Within v2-sregTM, an I_Cl center in Cs2TaClBr5 (I4mm, No. 107) (1 in 4) is found to have a density of states N(E) averaged over approximately E_F ± 0.4 eV of 0.798 states/eV per atom.

A neutral Va_Zn center in SrAuZn2Ga (I4mm, No. 107) (25-atom cell) was studied in optB88-vdW, where its density of states N(E) averaged over approximately E_F ± 0.4 eV equals 0.479 states/eV per atom.

Within HSE12, γ-Ti3O5 (C2/c, No. 15) (remark: doubtful: a missing or small moment may come from starting with too little spin, or none) is found to have a density of states N(E) averaged over approximately E_F ± 0.4 eV of 0.051 states/eV per atom.

A neutral Va_Pd center (site 5 of 5) in Pd14AuBi (P4/mmm, No. 123) (32-atom cell) was studied in r2SCAN, where its density of states N(E) averaged over approximately E_F ± 0.4 eV equals 1.277 states/eV per atom.